When Ba3MoO6 in #12 ((001) in-plane biaxial strain of +1.5%, no out-of-plane cell relaxation) is calculated with GGA-PBEsol, the E_strained − E_unstrained is 4.591 meV per atom and the average in-plane stress (σ_xx + σ_yy)/2 (tensile > 0) is 2.886 GPa. When In4BAs2PSb2 in Cm (-1.6% biaxial strain in the (001) plane) is calculated with GGA-PBEsol, the E_strained − E_unstrained is 4.408 meV per atom and the average in-plane stress (σ_xx + σ_yy)/2 (tensile > 0) is -1.698 GPa.